Sn<sub>3</sub>Pb<sub>3</sub>S<sub>4</sub>Te<sub>2</sub> in #8
functional: PET-OMAD-S (machine-learned potential)
atomic volume: 27.0 Å3/atom

MnSc<sub>2</sub>Mg<sub>2</sub>S<sub>6</sub>, thin film exposing the (110) face, around 10 Å in thickness, indices relative to the ordered structure's axes
functional: HSE06
ionization potential (IP): 5.84 eV

perovskite NiLaO<sub>3</sub> in #167, yttrium replacing lanthanum, substituted fraction x = 1/8
functional: r2SCAN
N(E) within ~0.4 eV of E<sub>F</sub>: 0.116 states/eV per atom
spin polarisation in the vicinity of the Fermi level: 92.13 %
net spin magnetic moment per cell: 8 μB
largest atomic spin magnetic moment: 1.029 μB

CdPb<sub>3</sub>SeTe<sub>3</sub> in #47, zinc replacing cadmium, substituted fraction x = 1/4
functional: r2SCAN
calculated energy gap between occupied and unoccupied states: 0.000 eV